Calculated properties

DFT (r2SCAN) predicts that BaTiO3 in P4mm (tetragonal perovskite structure, in tension along [001], other stresses relaxed) (remark: in r2SCAN the structure is unstable, or nearly so, even before it's strained) has a separation of the barium–oxygen neighbours most extended by the load at 8.8% applied tensile strain of 2.790 Å, a separation of the barium–oxygen neighbours most extended by the load at 9.4% applied tensile strain of 2.789 Å, a separation of the barium–oxygen neighbours most extended by the load at 10% applied tensile strain of 2.789 Å, a separation of the barium–oxygen neighbours most extended by the load at 10.6% applied tensile strain of 2.789 Å, a separation of the barium–oxygen neighbours most extended by the load at 11.2% applied tensile strain of 2.790 Å and a separation of the barium–oxygen neighbours most extended by the load at 11.9% applied tensile strain of 2.790 Å.